compound; space group; experimental value; theory; electron-phonon coupling strength calculated with r2SCAN at a hole concentration of 0.1 per atom; r2SCAN ω_ln for hole doping of 0.1 per atom [meV]; r2SCAN superconducting transition temperature from anisotropic theory with 0.1 holes per atom [K]; r2SCAN superconducting transition temperature at a doping of 0.1 holes per atom [K]
HgBeTe2; I-42d; -; DFT (r2SCAN); 0.42; 10.9; 0.5; 0.5
ordered InTe₀.₅Se₀.₅; P6̄m2, no. 187; -; DFT (r2SCAN); 0.69; 4.0; 1.5; 1.3
stannite ZnCu₂SiTe₄; I4̄2m, no. 121; -; DFT (r2SCAN); 0.30; 10.1; 0.0; 0.0
copper zinc aluminum telluride CuZn₂AlTe₄; I4̄2m, no. 121; -; DFT (r2SCAN); 0.24; 9.8; 0.0; 0.0
silver magnesium gallium telluride AgMgGaTe₃; Cm, no. 8; -; DFT (r2SCAN); 0.21; 6.8; 0.0; 0.0
Mg3Hg2Se5; I-4m2; -; DFT (r2SCAN); 0.32; 5.4; 0.0; 0.0
CuGeAsS; R3m; -; DFT (r2SCAN); 0.16; 14.9; 0.0; 0.0
chalcopyrite ZnSiAs₂; -; -; DFT (r2SCAN); 0.45; 15.9; 1.1; 1.1
barium yttrium copper selenide BaYCuSe₃; Cmcm, no. 63; -; DFT (r2SCAN); 0.18; 10.9; 0.0; 0.0
ordered In₀.₇₅Al₀.₂₅Sb; P4̄3m, no. 215; -; DFT (r2SCAN); 0.32; 9.7; 0.0; 0.0
beryllium cadmium tin phosphide BeCdSn₂P₄; I4̄, no. 82; -; DFT (r2SCAN); 0.39; 17.3; 0.6; 0.6
Hg₃SeS₂; Cc, no. 9; -; DFT (r2SCAN); 0.21; 6.3; 0.0; 0.0
Ga2GeSe; I-42d; -; DFT (r2SCAN); 0.74; 12.3; 5.1; 5.1
Ge₃As₂P; C2/m, no. 12; -; DFT (r2SCAN); 0.36; 12.5; 0.3; 0.3
In₃CuP₂S₂; P4̄m2, no. 115; -; DFT (r2SCAN); 0.17; 13.3; 0.0; 0.0
AgSeCN; R3m; -; DFT (r2SCAN); 0.32; 5.3; 0.0; 0.0
silver bismuth sulfide AgBiS; Pnma, no. 62; -; DFT (r2SCAN); 0.43; 4.4; 0.3; 0.3
Cu2BeGeTe4; I-4; -; DFT (r2SCAN); 0.27; 11.5; 0.0; 0.0
Ag2SnTe2Se; Cmc21; -; DFT (r2SCAN); 0.38; 4.4; 0.1; 0.1
ordered Cd₀.₈Zn₀.₂Se; R3m, no. 160; -; DFT (r2SCAN); 0.22; 6.2; 0.0; 0.0
SnHgAg₂Te₂S₂; C2, no. 5; -; DFT (r2SCAN); 0.45; 5.9; 0.5; 0.4
Cu2CdSnSe2S2; C2; -; DFT (r2SCAN); 0.21; 11.8; 0.0; 0.0
ZnCu₂SiSe₂S₂; C2, no. 5; -; DFT (r2SCAN); 0.26; 15.1; 0.0; 0.0
indium telluride InTe; R3m, no. 160; InTe (NaCl type, Fm-3m): superconducting temperature 3.5 K (high-pressure phase, approximate); DFT (r2SCAN); 0.28; 6.3; 0.0; 0.0